Compound & Symmetry & System & Theory & Remark & C$_Q$(⁷³Ge) [MHz] & Electric field gradient asymmetry parameter & Site spin magnetisation (Voronoi-cell integration) [electrons] & Integrated s spin density inside the atomic PAW sphere [electrons] & PAW-sphere p spin population of the atom [electrons] & d-orbital spin population in the atom's PAW sphere [electrons] \\
\hline
rutile GeO2 & P42/mnm & Tc on Ge's site, charge +1, spin 1, about C2h symmetry, nucleus: Ge with 6 O at 1.85 to 1.91 Å, 2.93 Å from the atom with the most spin, mean of 2 alike & HSE & the ground state is unsure & 15.6 & 0.79 & 0.013 & 0.009 & 0.007 & 0.001 \\